First-principles data

Task: estimate the DD-RSH-CAM result for a Li substitutional on Al in InAlP2 in P-4m2, tetragonal (remark: this charge state isn't settled).
Answer: Li–P nearest-neighbour bond length for charge +2 2.59 Å, displacement of Li from the lattice site in charge state +2 2.65 Å, Li–P nearest-neighbour bond length for charge -1 2.39 Å, displacement of Li from the lattice site in charge state -1 0.03 Å, Li–P nearest-neighbour bond length for charge -2 2.41 Å and displacement of Li from the lattice site in charge state -2 0.01 Å